Crystal, System, Method, Remark, Result
N replacing O near the interface of an amorphous Al2O3 layer on amorphous InGaZn4O7, "6.4 Å deep in a-InGaZn4O7, measured from interface 1", TASK, one site in one model; a metastable level in HSE06; the glass itself may hold the carrier; the same calculation in HSE06 missed its lab check, "Et − Ev (0/-1), a-InGaZn4O7 0.18 eV"
interstitial O atom in the vicinity of the a-HfO2/a-InGaZn4O7 interface, "0.5 Å into the amorphous InGaZn4O7 from interface 1, bonded to 1 Ga + 1 Hf + 1 O at charge 0, bonded to 1 Ga + 1 Hf + 2 Zn at charge -2", TASK, one site in one model; the glass itself may hold the carrier; the same calculation in HSE06 missed its lab check, "Et − Ev (0/-2), a-InGaZn4O7 0.91 eV"